Q: What does MACE-MPA-0 (machine-learned potential) give for rhombohedral Sc₂InTe (R3m)?
A: The G_Hill is 26.88 GPa, the Young's modulus E in the Hill approximation is 69.60 GPa, the c11 is 80.97 GPa, the c12 is 39.29 GPa, the c13 is 45.39 GPa and the c33 is 88.46 GPa.